Within DFT (PBE), zinc-blende GaSb in F-43m is found to have a volume of 30.0 Å³ per atom.

indium gallium aluminum antimonide (InGa2Al2Sb5) in Imm2, orthorhombic was studied in DFT (PBE), where its volume equals 31.1 Å³ per atom.

W2ReS6 in Cm was studied in PBE+D3(BJ), where its volume equals 17.1 Å³ per atom.

beryllium magnesium zinc oxide (Be2MgZn2O5) in Cm, monoclinic was studied in DFT (PBEsol), where its volume equals 9.6 Å³ per atom.